At the transition-state theory on optB88-vdW//r²SCAN+rVV10 (no better than guessing on published processes) level, the initial uptake of bis(tert-butylimido)bis(dimethylamido)molybdenum after the inhibitor 3-hexyne (100 Pa; a full layer wherever it stays) on bare TiN(100) versus amorphous Al2O3 with 7.2 OH per nm² (precursor at 10 Pa) (remark: r2SCAN+rVV10 missed its lab check on sticking probabilities; first steps on ideal surfaces, not a film's selectivity; one patch of a glass that a learned potential made; the limits are for a further step that takes 1 s or no time; the slab has a lower form; this approach missed its lab check on selectivity; uptake on TiN(100) is rough) shows a log₁₀ of uptake rate on TiN(100) over Al2O3 (lower limit, 350 °C) of -24.5 and a log10 of the TiN(100)/Al2O3 uptake rate ratio, upper limit, at 350 °C of -22.2.